Calculated properties

| Crystal | Symmetry | System | Method | Result |
|---|---|---|---|---|
| ordered Ge0.875Si0.125 | P3m1, trigonal | - | HSE06@PBE | calculated widest gap near the Fermi level 0.681 eV; calculated gap between filled and empty levels 0.681 eV |
| Ta3SbO10 | Pm, monoclinic | - | PBE | calculated widest gap near the Fermi level 1.079 eV; calculated gap between filled and empty levels 1.079 eV |
| palmierite-type Sr3P2O8 | - | fluorine substitutional on oxygen (FO) (2-fold site), doped with 12.5% fluorine | r2SCAN | calculated widest gap near the Fermi level 1.800 eV; calculated gap between filled and empty levels 1.774 eV |
| Sr2TiGeO6 | Fm-3m | P substituting for O, 1 in 24 | HSE03 | calculated widest gap near the Fermi level 2.026 eV; calculated gap between filled and empty levels 0.000 eV; net spin moment of the cell 1 μB; largest spin moment on one atom 0.290 μB |